{"compound": "GaAgSiSe4", "space_group": "I-4, tetragonal", "method": "LDA", "enthalpy of formation [eV/atom]": -0.41}
{"compound": "WNb5C3N3", "space_group": "P3m1, trigonal", "method": "PET-OMAD-S (machine-learned potential)", "enthalpy of formation [eV/atom]": -0.86}
{"compound": "HfZnN2", "space_group": "I4_1/amd, tetragonal", "method": "r²SCAN", "enthalpy of formation [eV/atom]": -1.19}
{"compound": "Mg2CdC3N6", "space_group": "C2/m", "method": "WC", "remark": "doubtful: it includes the strain energy of another functional's geometry", "enthalpy of formation [eV/atom]": -0.48}
{"compound": "Cr2YSiP", "space_group": "I4mm, tetragonal", "method": "r²SCAN", "remark": "not the ground state", "enthalpy of formation [eV/atom]": -0.65}
{"compound": "LaRhGe3", "space_group": "I4mm", "method": "HSE06", "enthalpy of formation [eV/atom]": -0.89}
{"compound": "MoTi5Si2", "space_group": "P-4m2, tetragonal", "method": "PBEsol", "enthalpy of formation [eV/atom]": -0.52}
{"compound": "Sn2Au", "space_group": "Pnnm, orthorhombic", "method": "AM05", "enthalpy of formation [eV/atom]": -0.16, "expt.": "Sn2Au (ε, Pbca): formation enthalpy = -42.43 kJ/mol, or -0.1466 eV/atom (273 K)"}